DFT results

| Crystal | System | Functional | Result |
|---|---|---|---|
| layered hexagonal (held flat) AlN with Zr on 6.25% of the cation sites and compensating vacancies on 2.08% of the cation sites | clamped to the wurtzite phase's (0001) plane at -2% biaxial strain, one quasi-random Al44Zr3N48 cell | r²SCAN+rVV10 | effective coordination number of Al 3.3; mean bond length of Al 1.790 Å; effective coordination number of Zr 4.0; mean bond length of Zr 1.996 Å; effective coordination number of N 3.2; mean bond length of N 1.799 Å |
| NaCl-type Al0.67Sc0.33N with silicon substituting for 8.33% of the cations and carbon for 8.33% of the anions | fully relaxed Al28Sc16Si4C4N44 supercell, one special quasi-random structure | r²SCAN+rVV10 | effective coordination number of Al 5.7; mean bond length of Al 2.062 Å; effective coordination number of Sc 5.8; mean bond length of Sc 2.176 Å; effective coordination number of Si 4.4; mean bond length of Si 1.891 Å |
| calcium and hafnium co-doped zinc blende Al0.75Sc0.25N, 4.17 at.% Ca and 4.17 at.% Hf on the cation sublattice | fully relaxed Al32Sc12Hf2Ca2N48 supercell, one special quasi-random structure | r²SCAN+rVV10 | effective coordination number of Al 4.0; mean bond length of Al 1.914 Å; effective coordination number of Sc 3.9; mean bond length of Sc 2.066 Å; effective coordination number of Ca 4.0; mean bond length of Ca 2.239 Å |